W(110) with its terrace covered by 3.5 Cl per nm², etch step *WCl3 + *Cl → WCl4(g) (the W is an adatom, and takes Cl from the terrace), 1.13 nm² surface cell by rev-vdW-DF2//r2SCAN+rVV10 (remark: not checked against measurements; the open-shell product is less sure) -> energy of reaction with the products at infinite separation 5.89 eV
*SiF2I2 → *SiFI2 + *F on the Co/Si-terminated CoSi(100) facet by RPBE//rev-vdW-DF2 (remark: not checked against measurements) -> energy change of the surface reaction, each species adsorbed on its own -0.93 eV